1. Si9C7 [P3m1], P = 8 GPa: GFN1-xTB (tight binding) calculated band gap 0.00 eV
2. Zr5Cu3 [P4/mmm], +1.5% (001) biaxial strain, out-of-plane dimension fixed: PBEsol density of states within about 0.2 eV of the Fermi level 0.843 states/eV per atom, energy relative to the unstrained cell 6.180 meV/atom, mean in-plane stress, positive in tension 3.638 GPa